First-principles data

- amorphous SiO2 with 1.4 free OH per nm², etch step (*O)3Si(OH) + HF(g) + HF(g) → (*O)2SiF(OH) + *OH + HF(g) (HF breaking the Si-O back bond, with a second HF as the proton's relay), at the Si that starts bonded to O at 1.62, O at 1.63, O at 1.65 and O at 1.66 Å, whose 1.66 Å bond breaks, 1.45 nm² cell: rev-vdW-DF2//r2SCAN+rVV10 (remark: r2SCAN+rVV10 missed its lab check on barriers; a higher saddle may lie on the way; one patch of a glass that a learned potential made; one site of one small amorphous model; the surface is metastable, as it has a lower form) barrier height relative to the separated reactants -0.32 eV, energy barrier for the back reaction from the adsorbed product complex 1.89 eV
- clean (0001) facet of Ru, reaction [CH3O3S]* + Hf(NMe2)4 → NMe2* + [CH3O3S]Hf(NMe2)3* (Hf(NMe2)4 = tetrakis(dimethylamido)hafnium) at a full inhibitor layer of methanesulfonic acid (bound by MeSO3H → CH3SO3* + ½ H2; 5.7 per nm²), 1.57 nm² cell: rev-vdW-DF2//r2SCAN+rVV10 (remark: not checked against measurements; a surface atom is drawn up, over an unknown barrier; from a constrained structure, not a true saddle; includes a rearrangement of the surface) TS energy relative to separated reactants 4.69 eV, energy barrier with respect to the adsorbed state 5.27 eV